Calculations on Mg3Nb2Se8 (space group C2/m) with SevenNet-l3i5 (machine-learned potential) (remark: without LO-TO splitting) yield a highest-frequency Γ mode without LO–TO splitting of 302 cm-1.
Calculations on SnBi4S7 (space group Cm) with SevenNet-0 (machine-learned potential) yield a cell volume per atom of 27.5 Å3/atom.